At the LDA level, ThIrAl [P-62m] (fixed ThIrGa cell) shows a calculated energy gap of 0.00 eV. According to r²SCAN, A-type Sc2O3 has a calculated energy gap of 3.98 eV. In the lab, Sc2O3 (cubic, Ia-3) shows a band gap of 6.0 eV. According to PBE0@PBE, CaMg2PBi [P3m1] (+3.6% equibiaxial strain in (11-20)) has a calculated energy gap of 1.40 eV. According to PBE0, HfZr3O8 [Pmmm] (external pressure of 9 GPa) has a calculated energy gap of 5.86 eV.